- Ca2SnTiO6 (P4/mmm): rigid-ion Morse (force field) VRH shear modulus G 99.33 GPa, E_VRH 248.6 GPa, elastic modulus C11 301.7 GPa, elastic modulus C12 96.33 GPa, elastic modulus C13 98.91 GPa, elastic modulus C33 308.7 GPa
- Ag5In (Pmm2): PBEsol atomic volume 17.5 Å³ per atom
- PtAgCuAl (Pmmm), +1% [010] uniaxial strain, lateral dimensions fixed: r2SCAN average nearest-neighbor distance 2.652 Å, d_min(Cu–first shell) 2.652 Å, longest Cu bond length in the first coordination shell 2.859 Å
- Ca2H3NO6 (P-62m): r2SCAN cell parameter a 6.325 Å, unit cell dimension c 3.338 Å, D_calc 2.774 g/cm^3, average nearest-neighbor distance 1.312 Å
- BiVSe4 (Cmcm): PBEsol (remark: without LO-TO splitting) ω_max(Γ) 374 cm⁻¹
- YScGaN3 (P3m1), -3% biaxial strain in the (0001) plane: PBE (remark: without LO-TO splitting) ω_max(Γ) 632 cm⁻¹
- Fe2Pt3Ni3 (P4mm), +2% (001) biaxial strain: PBE total magnetic moment per atom 1.15 Bohr magnetons per atom
- cubic double perovskite Ba2YNbO6, -0.75% uniaxial strain parallel to [111]: PBE cell parameter a 8.495 Å, D_calc 5.986 g/cm^3, average nearest-neighbor distance 2.225 Å, d_min(Y–first shell) 2.242 Å, longest Y bond length in the first coordination shell 2.242 Å, avg. transverse strain ε_T 0.221 %; vs experiment: unstrained Ba2YNbO6 (Fm-3m): a = 8.436 Å, density = 6.11 g/cm³
- SnGeSi6 (Cm), -0.8% biaxial strain in the (010) plane: PBE E_strain 1.616 meV atom⁻¹, mean biaxial stress (tension positive) -1.399 GPa
- CuAu-ordered Ga2SbAs (P-4m2), +1.6% biaxial strain in the (110) plane, other dimensions held: MACE-MPA-0 (machine-learned potential) minimum optical phonon frequency ω_min at the Γ point (imaginary modes negative) 66.83 cm⁻¹
- Li2PbSn (P4/mmm), +3% uniaxial strain along [110]: r2SCAN (remark: doubtful: the k-mesh, or the interpolation on it, may be too coarse) DOS within ~0.2 eV of E_F 0.366 states/eV per atom, mean Fermi velocity ⟨v_F⟩ 10.57 10⁵ m/s
- CuZr (Cmcm), +1.5% biaxial strain in the (100) plane: PET-OMat-S (machine-learned potential) E_strain 3.923 meV atom⁻¹, mean biaxial stress (tension positive) 2.604 GPa
- NbZr3O8 (I4/mmm): PBE cell parameter a 5.090 Å, unit cell dimension c 10.18 Å, D_calc 6.231 g/cm^3, average nearest-neighbor distance 2.191 Å
- MoCr3 (Cmmm), +1% uniaxial strain parallel to [010]: PBE calculated band gap 0.00 eV
- Sn3SO6, two-dimensional crystal, lattice fixed to that of Pb3SO6: PBE0@PBE calculated minimum vertical band gap 3.885 eV
- PtAsF (P3m1), at 2 GPa: GW (G0W0 from PBE) calculated minimum vertical band gap 1.888 eV